Calculations on Au-197 Mossbauer data on BiAuS2 [P2/c, monoclinic] with r2SCAN+rVV10 yield a quadrupole splitting (QS) at the Au site of -5.24 mm/s, an electric field gradient (EFG) V_zz at gold nuclei of -49.1 ×10²¹ V/m² and an EFG asymmetry (Au) of 0.19.
Calculations on Ga(010) deposited on NaF(001) (rock salt structure) with r2SCAN+rVV10 with HSE06 band edges yield an n-type Schottky barrier height of 3.73 eV.